Simulation summary

lanthanum gallate (110)/trigonal germanium dioxide (10-10) stack; r2SCAN+rVV10; work of separation per unit area: 1.78 J m-2; interfacial dipole energy: -1.93 eV
Hf3Al3C5(0001)/niobium arsenide (001) stack; r2SCAN+rVV10 (remark: the work of separation and contact potential missed their lab checks); work of separation per unit area: 1.89 J m-2; interfacial contact potential: -1.66 eV
gold(111) bonded to titanium dioxide (110) (rutile structure); r2SCAN+rVV10 (remark: this method failed a lab check: a work of adhesion's change between two substrates); interface separation energy: 0.53 J m-2; work of adhesion (capped at twice the metal surface energy): 0.53 J m-2; equilibrium wetting angle θeq: 125 deg [experiment: Au on TiO2: work of adhesion 0.71 J/m² ((110) face, solid metal particles, ultrahigh vacuum, HRSEM particle shape)]
copper tantalum telluride (100)/monoclinic gallium oxide (100) stack; r2SCAN+rVV10; work of separation per unit area: 0.43 J m-2
Ni3Sn4(100)/tantalum dioxide (100) stack; r2SCAN+rVV10 (remark: the work of separation and contact potential missed their lab checks); work of separation per unit area: 1.10 J m-2; interfacial contact potential: -0.13 eV
PZT 50/50 (100) [perovskite (110)]/yttrium scandate (001) stack; r2SCAN+rVV10; work of separation per unit area: 2.66 J m-2; interfacial dipole energy: -0.55 eV
AuSn(10-11)/CuScS2(11-20) stack; r2SCAN+rVV10 (remark: this method failed a lab check: work of separation); work of separation per unit area: 0.68 J m-2
cubic hafnium oxide (110)/aluminum phosphate (10-10) stack; r2SCAN+rVV10; work of separation per unit area: 1.32 J m-2; interfacial dipole energy: -1.93 eV
c-BN(110)/trigonal germanium dioxide (10-11) stack; r2SCAN+rVV10; work of separation per unit area: 1.01 J m-2; interfacial dipole energy: -0.10 eV
SrAg5(11-21)/dimolybdenum carbide (010) stack; r2SCAN+rVV10; work of separation per unit area: 2.52 J m-2; minimum distance across the interface d_min: 2.35 Å; interfacial contact potential: -0.58 eV
niobium ditelluride (10-1)/Cu3VS4(100) stack; r2SCAN+rVV10 (remark: this method failed a lab check: work of separation); work of separation per unit area: 0.38 J m-2
lithium selenide (110)/trigonal germanium dioxide (10-11) stack; r2SCAN+rVV10; work of separation per unit area: 0.93 J m-2; interfacial dipole energy: -0.51 eV
trigonal germanium dioxide (10-10)/molybdenum diselenide (0001) stack; r2SCAN+rVV10; work of separation per unit area: 0.26 J m-2; minimum distance across the interface d_min: 3.23 Å; interfacial dipole energy: 0.05 eV
bismuth ruthenate (100)/tungsten disilicide (001) stack; r2SCAN+rVV10 (remark: the work of separation and contact potential missed their lab checks); work of separation per unit area: 2.14 J m-2; interfacial contact potential: 0.38 eV
Ibam SiS2(100) on Pn-3m SiC2N4(111); r2SCAN+rVV10; work of separation per unit area: 0.24 J m-2
tribarium silicate (112)/cubic cadmium selenide (110) stack; r2SCAN+rVV10; work of separation per unit area: 0.56 J m-2
Hf(0001) on LaScO3(010) (orthorhombic perovskite structure); r2SCAN+rVV10 (remark: this method failed a lab check: a work of adhesion's change between two substrates); interface separation energy: 1.79 J m-2; work of adhesion (capped at twice the metal surface energy): 1.79 J m-2; equilibrium wetting angle θeq: 99 deg